Simulation summary

MS2 predicts that ordered TiSi0.75Ge0.25 (space group Cmmm, No. 65) has a density of states within about 0.4 eV of the Fermi level of 0.541 states/eV per atom.

DFT-PBEsol gives indium replacing molybdenum (In(Mo)) (site 2 of 2) in ordered W0.5Mo0.5N (space group P3m1, No. 156) (25% In) a density of states within about 0.4 eV of the Fermi level of 0.288 states/eV per atom.

DFT (LDA) gives selenium replacing arsenic (Se(As)) in Y2Ca2CAs2 (space group P-6m2, No. 187) (25% Se) (remark: doubtful) a density of states within about 0.4 eV of the Fermi level of 0.353 states/eV per atom.

PBE+D3(BJ) gives In2SbBi (space group P4mm) (remark: doubtful) a density of states within about 0.4 eV of the Fermi level of 0.308 states/eV per atom.

DFT (r2SCAN) predicts that a neutral thallium vacancy (V(Tl)) in TlLi3Te3 (space group Pm-3m, No. 221) (28-atom cell) has a density of states within about 0.4 eV of the Fermi level of 0.445 states/eV per atom.

PW91 gives a neutral tungsten vacancy (V(W)) in AlWTiC (space group P-3m1, No. 164) (32-atom cell) a density of states within about 0.4 eV of the Fermi level of 0.330 states/eV per atom.

DFT-PBEsol gives a neutral tungsten vacancy (V(W)) in W2MoN3 (space group R32, No. 155) (24-atom cell) a density of states within about 0.4 eV of the Fermi level of 0.433 states/eV per atom.

PBEsol+U predicts that NbVO4 (space group Cmmm, No. 65) has a density of states within about 0.4 eV of the Fermi level of 0.370 states/eV per atom, a spin polarisation near the Fermi level of 80.14 % and a largest spin moment on one atom of 1.752 μB.

DFT-PBE gives iron replacing aluminum (Fe(Al)) in AlTa3C2 (space group P63/mmc, No. 194) (16.7% Fe) a density of states within about 0.4 eV of the Fermi level of 0.312 states/eV per atom, a spin polarisation near the Fermi level of -9.47 %, a net spin moment of the cell of 3.57 μB and a largest spin moment on one atom of 2.879 μB.

r2SCAN+rVV10 gives Al substituting for Pt (next to 6 Se) in Pt3S2Se4 (space group P-3m1) (1 in 12) a density of states within about 0.4 eV of the Fermi level of 0.149 states/eV per atom.

DFT-PBEsol predicts that copper replacing ruthenium (Cu(Ru)) in RuCo (space group P4/mmm, No. 123) (1 in 16) has a density of states within about 0.4 eV of the Fermi level of 1.434 states/eV per atom, a spin polarisation near the Fermi level of 0.41 % and a largest spin moment on one atom of 0.375 μB.

DFT-PBE gives tantalum replacing zirconium (Ta(Zr)) in TiZr2Hf2N5 (space group R-3m, No. 166) (16.7% Ta) a density of states within about 0.4 eV of the Fermi level of 0.349 states/eV per atom.

AM05 gives phosphorus replacing nitrogen (P(N)) (next to 2 Hf and 4 Ti) in ordered Hf0.5Ti0.5N (space group P4/mmm, No. 123) (25% P) a density of states within about 0.4 eV of the Fermi level of 0.481 states/eV per atom.

DFT (r2SCAN) predicts that the neutral oxygen interstitial (O(i)) in TiLuSi (space group P4/nmm, No. 129) (24-atom cell) has a density of states within about 0.4 eV of the Fermi level of 0.706 states/eV per atom.

DFT (LDA) gives Pt2Si (space group I4/mmm) a density of states within about 0.4 eV of the Fermi level of 0.269 states/eV per atom.

DFT (r2SCAN) gives In substituting for Tl in Tl (space group P63/mmc) (1 in 36) a density of states within about 0.4 eV of the Fermi level of 0.413 states/eV per atom.

DFT-PBEsol predicts that a neutral zirconium antisite on the hafnium site (Zr(Hf)) (site 1 of 3) in ZrHf5N6 (space group C2/m, No. 12) (36-atom cell) has a density of states within about 0.4 eV of the Fermi level of 0.291 states/eV per atom.

GFN1-xTB (tight binding) predicts that a neutral Ge-on-C antisite (site 2 of 2) in Si3C2Ge (space group P3m1) (24-atom cell) has a density of states within about 0.4 eV of the Fermi level of 0.122 states/eV per atom.

DFT (LDA) gives a neutral bismuth vacancy (V(Bi)) in β-PdBi2 (27-atom cell) a density of states within about 0.4 eV of the Fermi level of 0.369 states/eV per atom.

DFT-PBEsol predicts that a neutral Mo vacancy in α-MoB2 (space group P6/mmm) (24-atom cell) has a density of states within about 0.4 eV of the Fermi level of 0.446 states/eV per atom.

DFT-PBEsol gives germanium replacing silicon (Ge(Si)) in C40 TaSi2 (16.7% Ge) a density of states within about 0.4 eV of the Fermi level of 0.301 states/eV per atom.

AM05 gives tin replacing molybdenum (Sn(Mo)) in TaMo2WN4 (space group P-6m2, No. 187) (1 in 8) a density of states within about 0.4 eV of the Fermi level of 0.332 states/eV per atom.

vdW-DF-cx gives a neutral silicon vacancy (V(Si)) (next to 3 Hf and 3 Ti) in TiNb2HfSi4 (space group R3m, No. 160) (32-atom cell) a density of states within about 0.4 eV of the Fermi level of 0.598 states/eV per atom.

DFT (LDA) gives scandium replacing vanadium (Sc(V)) (next to 3 Se and 3 Te) in V2S2SeTe (space group P3m1, No. 156) (12.5% Sc) a density of states within about 0.4 eV of the Fermi level of 0.777 states/eV per atom, a spin polarisation near the Fermi level of 1.90 %, a net spin moment of the cell of 3.555 μB and a largest spin moment on one atom of 0.804 μB.

GFN1-xTB (tight binding) gives a neutral Se-on-S antisite (site 2 of 2) in NbSSe (space group Pm) (36-atom cell) a density of states within about 0.4 eV of the Fermi level of 0.986 states/eV per atom.

DFT-PBEsol predicts that AcH2 (space group Fm-3m, No. 225) has a density of states within about 0.4 eV of the Fermi level of 0.289 states/eV per atom.

DFT-PBE gives arsenic replacing silicon (As(Si)) in Li15Si4 (space group I-43d, No. 220) (1 in 8) (remark: doubtful) a density of states within about 0.4 eV of the Fermi level of 0.187 states/eV per atom.

DFT (r2SCAN) predicts that hcp Ti has a density of states within about 0.4 eV of the Fermi level of 1.062 states/eV per atom.

DFT-PBE predicts that nickel replacing zinc (Ni(Zn)) in Al2Zn (space group P-3m1, No. 164) (under -3% of biaxial strain in the (0001) plane ({111} on the underlying cubic axes), 1 in 9) (remark: doubtful) has a density of states within about 0.4 eV of the Fermi level of 0.346 states/eV per atom.

DFT-PBEsol gives ordered Al0.5In0.5 (space group R-3m, No. 166) (remark: doubtful: the k-mesh, or the interpolation on it, may be too coarse) a density of states within about 0.4 eV of the Fermi level of 0.348 states/eV per atom.

DFT-PBE predicts that Si substituting for Al (site 2 of 3) in Ni2Al5 (space group R-3m) (1 in 20) has a density of states within about 0.4 eV of the Fermi level of 0.385 states/eV per atom.

DFT (LDA) gives yttrium replacing hafnium (Y(Hf)) in NbHfC2 (space group Pmmm, No. 47) (under +0.8% of biaxial strain in the (100) plane ({110} on the underlying cubic axes), 1 in 8) a density of states within about 0.4 eV of the Fermi level of 0.289 states/eV per atom.